{"formula": "CrW2Te2Se4", "sg": "Pc", "xc": "r2SCAN+rVV10", "log moment slope with log volume": 0.34, "hydrostatic bulk modulus [GPa]": 35.5}
{"formula": "RuCu2Zn8", "sg": "C2/m, monoclinic", "xc": "r²SCAN", "log moment slope with log volume": 1.64, "hydrostatic bulk modulus [GPa]": 126}
{"formula": "EuNiIO6", "sg": "P312", "xc": "r²SCAN", "log moment slope with log volume": 0.04, "hydrostatic bulk modulus [GPa]": 126}
{"formula": "Mn2ZrAl", "sg": "Fm-3m, cubic", "xc": "r²SCAN", "log moment slope with log volume": 1.02, "hydrostatic bulk modulus [GPa]": 83.5}
{"formula": "Sc6Co2Cu", "sg": "Immm, orthorhombic", "xc": "r²SCAN", "log moment slope with log volume": 5.83, "hydrostatic bulk modulus [GPa]": 74.3}
{"formula": "Sc2TiZn6", "sg": "P6/mmm, hexagonal", "xc": "r²SCAN", "log moment slope with log volume": 2.09, "hydrostatic bulk modulus [GPa]": 90.5}
{"formula": "Nb3Mo2Fe", "sg": "Cmmm, orthorhombic", "xc": "r²SCAN", "log moment slope with log volume": 2.58, "hydrostatic bulk modulus [GPa]": 199}
{"formula": "TaMnPt6", "sg": "P4/mmm, tetragonal", "xc": "r²SCAN", "log moment slope with log volume": 0.27, "hydrostatic bulk modulus [GPa]": 252}
{"formula": "Ca2CoPdN", "sg": "P4/mmm, tetragonal", "xc": "r²SCAN", "log moment slope with log volume": 0.76, "hydrostatic bulk modulus [GPa]": 79.2}
{"formula": "ZrCoCuAl", "sg": "F-43m", "xc": "r²SCAN", "log moment slope with log volume": 1.20, "hydrostatic bulk modulus [GPa]": 140}
{"formula": "Ti3VGe2C2", "sg": "P3m1", "xc": "r²SCAN", "log moment slope with log volume": 3.93, "hydrostatic bulk modulus [GPa]": 171}
{"formula": "Fe3Al2B2", "sg": "P2/m, monoclinic", "xc": "r²SCAN", "log moment slope with log volume": 2.76, "hydrostatic bulk modulus [GPa]": 175}
{"formula": "quaternary Heusler MnCoNiSn", "xc": "r²SCAN", "log moment slope with log volume": 0.32, "hydrostatic bulk modulus [GPa]": 154}
{"formula": "Mn3Si", "sg": "Pmmn, orthorhombic", "xc": "r²SCAN", "log moment slope with log volume": 1.25, "hydrostatic bulk modulus [GPa]": 112}
{"formula": "Fe2Sb3Te", "sg": "Pm, monoclinic", "xc": "r²SCAN", "log moment slope with log volume": 3.49, "hydrostatic bulk modulus [GPa]": 62.3}
{"formula": "Mn3Co", "sg": "P-1, triclinic", "xc": "r²SCAN", "log moment slope with log volume": 0.75, "hydrostatic bulk modulus [GPa]": 104}